DFT results

| Compound | Space group | Theory | Result |
|---|---|---|---|
| CsCeF5 | P2_1/c | r²SCAN | 5p orbital population per Cs atom (occupied states) 5.9; DOS-weighted average of E − E_VBM over occupied Cs 5p states -4.09 eV; 5d orbital population per Ce atom (occupied states) 1.1; DOS-weighted average of E − E_VBM over occupied Ce 5d states -2.30 eV; 4f orbital population per Ce atom (occupied states) 0.8; DOS-weighted average of E − E_VBM over occupied Ce 4f states -1.19 eV |
| Ti2ON2 | P1 | r²SCAN | 3d orbital population per Ti atom (occupied states) 2.1; DOS-weighted average of E − E_VBM over occupied Ti 3d states -3.28 eV; 2p orbital population per O atom (occupied states) 4.9; DOS-weighted average of E − E_VBM over occupied O 2p states -4.09 eV; 2p orbital population per N atom (occupied states) 4.1; DOS-weighted average of E − E_VBM over occupied N 2p states -2.53 eV |
| alpha-quartz-type ferric orthophosphate | - | r2SCAN+U | 3d orbital population per Fe atom (occupied states) 5.7; DOS-weighted average of E − E_VBM over occupied Fe 3d states -5.32 eV; 3p orbital population per P atom (occupied states) 1.0; DOS-weighted average of E − E_VBM over occupied P 3p states -5.07 eV; 2p orbital population per O atom (occupied states) 5.1; DOS-weighted average of E − E_VBM over occupied O 2p states -2.83 eV |
| Ba4Nb25O40 | P2/m | r²SCAN | 5p orbital population per Ba atom (occupied states) 5.9; DOS-weighted average of E − E_F over occupied Ba 5p states -13.47 eV; 4d orbital population per Nb atom (occupied states) 3.3; DOS-weighted average of E − E_F over occupied Nb 4d states -3.79 eV; 2p orbital population per O atom (occupied states) 4.9; DOS-weighted average of E − E_F over occupied O 2p states -5.40 eV |
| SiAs | R-3m | r2SCAN+rVV10 | 3p orbital population per Si atom (occupied states) 2.6; 4s orbital population per As atom (occupied states) 1.6; DOS-weighted average of E − E_VBM over occupied As 4s states -11.18 eV; 4p orbital population per As atom (occupied states) 3.5; DOS-weighted average of E − E_VBM over occupied As 4p states -3.76 eV |
| Zr5Ge2Bi2 | Cmce | r²SCAN | 6s orbital population per Bi atom (occupied states) 1.6; DOS-weighted average of E − E_F over occupied Bi 6s states -11.63 eV; 6p orbital population per Bi atom (occupied states) 3.6; DOS-weighted average of E − E_F over occupied Bi 6p states -3.26 eV |
| CH5FO4PSc | P212121 | r2SCAN+rVV10 | 3p orbital population per P atom (occupied states) 1.4; DOS-weighted average of E − E_VBM over occupied P 3p states -5.02 eV; 2p orbital population per O atom (occupied states) 5.0; DOS-weighted average of E − E_VBM over occupied O 2p states -2.50 eV; 2p orbital population per F atom (occupied states) 5.6; DOS-weighted average of E − E_VBM over occupied F 2p states -3.55 eV |
| Ba6Mg5In | Immm | r²SCAN | 5p orbital population per Ba atom (occupied states) 6.0; DOS-weighted average of E − E_F over occupied Ba 5p states -14.21 eV; 5s orbital population per In atom (occupied states) 1.7; DOS-weighted average of E − E_F over occupied In 5s states -4.95 eV; 5p orbital population per In atom (occupied states) 3.3; DOS-weighted average of E − E_F over occupied In 5p states -0.84 eV |